{"formula": "bare C54-TiSi2(001)", "case": "reaction Hf(MeCp)2Me(OMe) → C14H19HfO* + H* (by C-H scission; Hf(MeCp)2Me(OMe) = methoxo(methyl)bis(methylcyclopentadienyl)hafnium), 1.57 nm² cell", "xc": "optB88-vdW//r2SCAN+rVV10", "remark": "r2SCAN+rVV10 missed its lab check on barriers; a lower, reacted state exists; the saddle may be that of another motion; the slab has a lower form", "barrier height measured from the adsorbed state [eV]": 0.24}
{"formula": "bare TaN(100) (cubic, distorted)", "case": "reaction C2H3O2* → C2H3O* + O* at a full inhibitor layer of acetic acid (bound by AcOH → C2H3O2* + ½ H2; 5.2 per nm²), 1.54 nm² surface unit cell", "xc": "rev-vdW-DF2//r2SCAN+rVV10", "remark": "r2SCAN+rVV10 missed its lab check on layers' densities and losses; a structure isn't fully relaxed; the ideal slab's distortion is peculiar to this cell", "activation energy E_a [eV]": 2.14}